r2SCAN+rVV10 run on a free-standing (011) film of 10 cation layers cut from polar orthorhombic (Pca21) ZrO2, polar axis c, bare (remark: not checked against measurements; it may have no barrier to the lower form; only metastable) finished: vacuum level of the positively polarized surface relative to the negatively polarized surface = -1.93 eV